Computed values

hydroxylated monoclinic HfO2 (-111) facet with 2.3 terminal OH and 2.3 μ-OH groups per nm², surface Hf atom (bonded to 6 O, and to C of the adsorbate; 1.9 Å below the adsorbate-free surface's top heavy atom) beside intact adsorbed CO, adsorbed at a surface density of 0.76 × 10¹⁴ per cm²
functional: PBEsol ΔSCF on r²SCAN+rVV10 geometries
remark: its lab check passed, but had no case like this; its calibration, in a metal, may not carry over; less sure for a transition metal in a compound
core-level Hf 4f7/2 binding energy (from the vacuum level of the adsorbate-free surface, calibrated to one measured line): 20.83 eV